1. monoclinic Ge₅Se₇ (C2/m), (001) surface plane: r²SCAN+rVV10 surface energy γ 0.2 J/m^2
2. orthorhombic I₂Mo (Cmce): r²SCAN+rVV10 enthalpy of formation -0.4 eV atom⁻¹; vs experiment: formation enthalpy -105 kJ/mol